Computed values

1. TiNbRu4Ga2 (space group P4/mmm), (102) surface: DFT (PBEsol) E_surf 2.8 J/m^2
2. Pt5P5HS5Cl2 (space group Cc, monoclinic), (510) facet: DFT (r2SCAN) E_surf 0.8 J/m^2